Computed values

amorphous In-Ga-Zn-O (In:Ga:Zn = 1:4:1), Ga atom (neighbours O at 1.85, 1.86, 1.86 and 2.00 Å; nearest metal In at 3.15 Å; 2.04 Å from the defect) at an O vacancy (charge +1; the missing O was bonded to 3 Ga; nearest metals Ga at 1.8 Å, Ga at 2.0 Å, Ga at 2.2 Å, Zn at 2.9 Å and Ga at 2.9 Å) by DFT (r2SCAN) (remark: not checked against measurements; a learned potential made the glass; it may ionize in a larger cell; this method's Ga and In couplings were 30 to 70% too small in two measured radicals; the isotropic part lacks core polarization; this form is never the stable one in HSE06) -> ⁶⁹Ga isotropic HFC constant 166 MHz, principal ⁶⁹Ga hyperfine coupling constant of smallest magnitude 163 MHz, ⁶⁹Ga hyperfine tensor eigenvalue of second-largest magnitude 163 MHz, largest-magnitude principal value of the ⁶⁹Ga hyperfine tensor 172 MHz
non-crystalline Ga₂O₃, Ga atom (neighbours O at 1.87, 1.87, 1.93, 1.96 and 2.09 Å; nearest metal Ga at 2.96 Å; 4.58 Å from the defect) at an O vacancy holding one H (charge 0; as H on metal; the missing O was bonded to 3 Ga; nearest metals Ga at 1.8 Å, Ga at 2.0 Å, Ga at 2.2 Å, Ga at 3.2 Å and Ga at 3.3 Å) by LAK on r²SCAN geometries (remark: not checked against measurements; a learned potential made the glass; the isotropic part lacks core polarization; this form is never the stable one in HSE06) -> ⁶⁹Ga isotropic HFC constant 33.8 MHz, principal ⁶⁹Ga hyperfine coupling constant of smallest magnitude 32.8 MHz, ⁶⁹Ga hyperfine tensor eigenvalue of second-largest magnitude 33.7 MHz, largest-magnitude principal value of the ⁶⁹Ga hyperfine tensor 34.9 MHz
amorphous InGaZnO4 of low density (5.24 g/cm³), Ga atom (neighbours O at 1.81, 1.81 and 1.88 Å; nearest metal Zn at 2.54 Å; 3.49 Å from the defect) at an O vacancy holding one H (charge 0; as H on metal; the missing O was bonded to 1 In and 2 Zn; nearest metals Zn at 1.9 Å, In at 2.4 Å, Zn at 2.9 Å, Ga at 3.1 Å and Ga at 3.4 Å) by HSE06 on r²SCAN geometries (remark: not checked against measurements; a learned potential made the glass; the structure isn't a minimum in HSE06; this method's Ga and In couplings were 30 to 70% too small in two measured radicals; the isotropic part lacks core polarization; this form is never the stable one in HSE06) -> ⁶⁹Ga isotropic HFC constant 911 MHz, principal ⁶⁹Ga hyperfine coupling constant of smallest magnitude 837 MHz, ⁶⁹Ga hyperfine tensor eigenvalue of second-largest magnitude 839 MHz, largest-magnitude principal value of the ⁶⁹Ga hyperfine tensor 1058 MHz
amorphous ternary oxide containing gallium and zinc in a mole ratio of 1 to 1, Ga atom (neighbours O at 1.83, 1.83, 1.85 and 1.87 Å; nearest metal Ga at 2.77 Å; 4.59 Å from the defect) at an O vacancy (charge +1; the missing O was bonded to 2 Ga and 1 Zn; nearest metals Ga at 1.8 Å, Zn at 2.0 Å, Ga at 2.7 Å, Ga at 3.5 Å and Ga at 3.6 Å) by LAK on r²SCAN geometries (remark: not checked against measurements; a learned potential made the glass; the isotropic part lacks core polarization; this form is never the stable one in HSE06) -> ⁶⁹Ga isotropic HFC constant 16.7 MHz, principal ⁶⁹Ga hyperfine coupling constant of smallest magnitude 15.3 MHz, ⁶⁹Ga hyperfine tensor eigenvalue of second-largest magnitude 15.8 MHz, largest-magnitude principal value of the ⁶⁹Ga hyperfine tensor 18.9 MHz
amorphous ternary oxide containing gallium and zinc in a mole ratio of 5 to 1, Ga atom (neighbours O at 1.82, 1.84, 1.85 and 1.88 Å; nearest metal Zn at 2.91 Å; 4.97 Å from the defect) at an O vacancy holding two H (charge +1; as one H on metal and a hydroxyl; the missing O was bonded to 3 Ga; nearest metals Ga at 1.8 Å, Ga at 1.9 Å, Ga at 2.3 Å, Zn at 2.8 Å and Ga at 3.0 Å) by LAK on r²SCAN geometries (remark: not checked against measurements; a learned potential made the glass; the isotropic part lacks core polarization; this form is never the stable one in HSE06) -> ⁶⁹Ga isotropic HFC constant 94.0 MHz, principal ⁶⁹Ga hyperfine coupling constant of smallest magnitude 91.0 MHz, ⁶⁹Ga hyperfine tensor eigenvalue of second-largest magnitude 91.0 MHz, largest-magnitude principal value of the ⁶⁹Ga hyperfine tensor 99.0 MHz
amorphous ternary oxide containing indium and gallium in a mole ratio of 1 to 5, Ga atom (neighbours O at 1.87, 1.87 and 1.89 Å; nearest metal Ga at 3.19 Å; 1.9 Å from the defect) with the most spin in its sphere at an O vacancy (charge +1; the missing O was bonded to 1 In and 3 Ga; nearest metals Ga at 1.9 Å, Ga at 2.2 Å, Ga at 2.3 Å, In at 2.5 Å and Ga at 3.4 Å) by HSE06 on r²SCAN geometries (remark: not checked against measurements; a learned potential made the glass; this method's Ga and In couplings were 30 to 70% too small in two measured radicals; the isotropic part lacks core polarization; this form is never the stable one in HSE06) -> ⁶⁹Ga isotropic HFC constant 2213 MHz, principal ⁶⁹Ga hyperfine coupling constant of smallest magnitude 2156 MHz, ⁶⁹Ga hyperfine tensor eigenvalue of second-largest magnitude 2158 MHz, largest-magnitude principal value of the ⁶⁹Ga hyperfine tensor 2325 MHz